Calculated properties

According to DFT-r2SCAN, CaZn2Al2 in I4/mmm has a formation energy per atom of -0.34 eV/atom.

According to r2SCAN+rVV10, Cs6PbS4 in P63mc has a formation energy per atom of -1.21 eV/atom.

According to r2SCAN+rVV10, HgC3NH4Cl2 in P-1 has a formation energy per atom of -0.29 eV/atom.

At the r2SCAN+rVV10 level, La6Sb5Se in C2/m shows a formation energy per atom of -1.66 eV/atom.

According to r2SCAN+rVV10, C8H12ClN3O3S in P2_1 has a formation energy per atom of -0.35 eV/atom.

According to r2SCAN+rVV10, C8H13Br2NO4 in P2_1 has a formation energy per atom of -0.26 eV/atom.

According to r2SCAN+rVV10, RbBiCdSe3 in P21/m has a formation energy per atom of -0.83 eV/atom.

According to DFT-r2SCAN, TiNb6In2 in C2/m has a formation energy per atom of -0.04 eV/atom.

According to DFT-r2SCAN, Na3LiCe3S8 in R-3m has a formation energy per atom of -1.77 eV/atom.

At the DFT-r2SCAN level, Na3Ca2OsO6 in C2/m shows a formation energy per atom of -2.16 eV/atom.

At the DFT-r2SCAN level, ScNi12B6 in R-3m shows a formation energy per atom of -0.35 eV/atom.

At the r2SCAN+rVV10 level, Rb2Ag2SrI6 in C2/m shows a formation energy per atom of -1.19 eV/atom.